At the r2SCAN + transition-state theory with a kT/h prefactor level, a dangling bond of C3≡Si• type near the SiO₂ interface with both polar faces of 4H-SiC (model 2) (0.7 Å into the 4H-SiC from interface 1, the Si face, (0001), of 4H-SiC against SiO2, total charge 0, reaction: Si• + H2 → Si-H + H) (remark: one path at one site in one model; the same calculation in HSE06 missed its lab check) shows a decadic logarithm of the forward rate constant in 1/s, corrected for zero-point energy, at 125 °C of 7.5 and a decadic logarithm of the forward rate constant in 1/s, corrected for zero-point energy, at 400 °C of 9.9.
At the HISS + transition-state theory with a kT/h prefactor level, oxygen vacancy (V_O) close to the interface between amorphous SiO₂ and amorphous InGaZnO₄ (1.6 Å into the amorphous SiO2 from interface 1, total charge 0, reaction: the O vacancy + H2 → 2 H on its cations) (remark: one path at one site in one model; the bonds that change differ from those named; may include a change elsewhere in the stack; not checked against measurements) shows a decadic logarithm of the forward rate constant in 1/s, corrected for zero-point energy, at 125 °C of -12.3, a decadic logarithm of the forward rate constant in 1/s, corrected for zero-point energy, at 400 °C of -1.8, a log10 of the ZPE-corrected reverse rate constant in s⁻¹ at 125 °C of -18.4 and a log10 of the ZPE-corrected reverse rate constant in s⁻¹ at 400 °C of -5.4.
At the RPBE + transition-state theory with a kT/h prefactor level, a Si dangling bond backed by two O and one Si near the SiO₂/Si(111) interface (1.4 Å into the amorphous SiO2 from interface 1, total charge 0, reaction: Si• + H2 → Si-H + H) (remark: one path at one site in one model; the released atom ends up bonded, not free; an end point may not be fully relaxed; more than one step, with one saddle converged; the same calculation in HSE06 missed its lab check) shows a decadic logarithm of the forward rate constant in 1/s, corrected for zero-point energy, at 125 °C of 6.9 and a decadic logarithm of the forward rate constant in 1/s, corrected for zero-point energy, at 400 °C of 9.6.
According to HISS + transition-state theory with a kT/h prefactor, an O vacancy near the interface of SiO₂ on Si₀.₇₅Ge₀.₂₅(001) strained to Si (0.1 Å into the amorphous SiO2 from interface 1, total charge 0, reaction: Si-Si + HF → Si-F + H-Si) (remark: one path at one site in one model; not checked against measurements) has a decadic logarithm of the forward rate constant in 1/s, corrected for zero-point energy, at 125 °C of -8.3, a decadic logarithm of the forward rate constant in 1/s, corrected for zero-point energy, at 400 °C of 0.6, a log10 of the ZPE-corrected reverse rate constant in s⁻¹ at 125 °C of -27.8 and a log10 of the ZPE-corrected reverse rate constant in s⁻¹ at 400 °C of -10.9.